LAK on r2SCAN geometries predicts that a Ga atom (bonded to 4 O at 1.82 to 1.86 Å) (the 2nd highest in coupling of 3 such) in amorphous Ga-Zn oxide (Ga:Zn = 5:1) (defect-free, quenched sample 3) (remark: such values missed their lab check; a learned potential made the glass; the sign means little, as η is near 1) has a C_Q (e²qQ/h) of ⁷¹Ga of 14.5 MHz.
LAK on r2SCAN geometries predicts that a Ga atom (neighbours O at 1.86, 1.91, 1.93 and 1.98 Å; H at 1.80 Å; nearest metal Ga at 2.74 Å; 1.8 Å from the defect) at an O vacancy holding two H (charge +2; as one H on metal and a hydroxyl; the missing O was bonded to 1 In and 2 Ga; nearest metals Ga at 1.8 Å, Ga at 1.9 Å, In at 2.3 Å, Ga at 3.1 Å and Ga at 3.3 Å) in amorphous In-Ga oxide (In:Ga = 1:5) (remark: such values missed their lab check; a learned potential made the glass) has a C_Q (e²qQ/h) of ⁷¹Ga of 21.6 MHz and an electric field gradient asymmetry parameter of 0.15.